- BaSnScNbO₆ (R3m, no. 160): PBEsol (remark: doubtful) hole conductivity effective mass (directional harmonic mean) 1.074 m0
- Sn₃PtS₇Te (R3m, no. 160): r2SCAN hole conductivity effective mass (directional harmonic mean) 0.885 m0
- CsK2TlCl4 (P2/m), +1% biaxial strain in the (010) plane: r2SCAN hole conductivity effective mass (directional harmonic mean) 1.890 m0, median photon energy of the optical transitions 9.472 eV, strain energy 0.468 meV atom⁻¹, mean in-plane stress σ∥ (positive = tensile) 0.299 GPa
- carbon dioxide (P4₂/mnm, no. 136), at 1 GPa: r²SCAN+rVV10 (remark: doubtful) hole conductivity effective mass (directional harmonic mean) 2.360 m0
- C₄H₃N₃ (Pc, no. 7), uniaxial strain ∥ [001]: +4.5%, transverse dimensions constant: LDA hole conductivity effective mass (directional harmonic mean) 4.689 m0, strain energy 4.509 meV atom⁻¹, σ_uniaxial (tensile > 0) 2.896 GPa
- Cd₂Zn₂SeTe₃ (Pmm2, no. 25): PBEsol hole conductivity effective mass (directional harmonic mean) 0.150 m0, total energy with respect to the Fmm2-ordered phase 2.509 meV atom⁻¹
- Ca₃SnHf₂O₉ (P4/mmm, no. 123), at 1.5 GPa: r2SCAN hole conductivity effective mass (directional harmonic mean) 1.354 m0
- KLiPb₂S₃ (Cm, no. 8): PBEsol (remark: doubtful) hole conductivity effective mass (directional harmonic mean) 2.803 m0
- W₂Mo₂Se₃Te₅ (P3m1, no. 156): rev-vdW-DF2 (remark: doubtful: two programs disagree under rev-vdW-DF2) hole conductivity effective mass (directional harmonic mean) 1.980 m0
- RuAsSe (P21): GLLB-SC hole conductivity effective mass (directional harmonic mean) 0.869 m0
- Zr3TiO8 (I-42m), +1.6% biaxial strain in the (001) plane, other dimensions held: PBEsol (remark: doubtful) hole conductivity effective mass (directional harmonic mean) 1.689 m0
- Cd₂Zn₃Se₃Te₂ (Cm, no. 8), at the lattice parameters of Mg₂Zn₃Se₃Te₂: r2SCAN hole conductivity effective mass (directional harmonic mean) 0.269 m0
- AgIn₃P₂Se₂ (P4̄m2, no. 115): r2SCAN hole conductivity effective mass (directional harmonic mean) 0.169 m0
- HfO₃ (Cmcm, no. 63), under biaxial strain of +1% in the (010) plane: TPSS (remark: doubtful) hole conductivity effective mass (directional harmonic mean) 3.207 m0
- InGaMgO₄ (R3m, no. 160), (0001) biaxial strain, ε∥ = +1.6%, ε⊥ = 0: PBEsol (remark: doubtful) hole conductivity effective mass (directional harmonic mean) 2.988 m0
- TiRuAl₂ (F4̄3m, no. 216), under biaxial strain of +1.5% in the (111) plane: LDA (remark: doubtful: the gap is so narrow that the bands may be inverted) hole conductivity effective mass (directional harmonic mean) 0.622 m0
- ScIn2AlN4 (P4/mmm): AK13 hole conductivity effective mass (directional harmonic mean) 0.518 m0
- Y₃GaO₆ (Cmc2₁, no. 36), at 2.5 GPa: PBEsol (remark: doubtful) hole conductivity effective mass (directional harmonic mean) 1.818 m0
- chromium(II) diphosphate (P2₁/c, no. 14), at the lattice parameters of Co₂P₂O₇: r2SCAN (remark: doubtful) hole conductivity effective mass (directional harmonic mean) 3.759 m0
- orthorhombic perovskite BTO, sheared by +3% between the [010] and [100] axes: mTASK (remark: doubtful) hole conductivity effective mass (directional harmonic mean) 1.454 m0
- lithium hydrogen sulfide (Pmc2₁, no. 26): PBEsol+D3(BJ) hole conductivity effective mass (directional harmonic mean) 0.913 m0
- Ta3V3N10 (Amm2), +1% biaxial strain in the (001) plane, other dimensions held: r2SCAN hole conductivity effective mass (directional harmonic mean) 0.496 m0, strain energy 3.070 meV atom⁻¹, mean in-plane stress σ∥ (positive = tensile) 4.551 GPa
- 24R-silicon carbide: GFN1-xTB (tight binding) hole conductivity effective mass (directional harmonic mean) 0.881 m0 [measured: SiC (6H, P63mc): hole mass 1 m_e (single overall value)]
- phosphoryl bromide (Aem2, no. 39): MS1 (remark: doubtful) hole conductivity effective mass (directional harmonic mean) 2.269 m0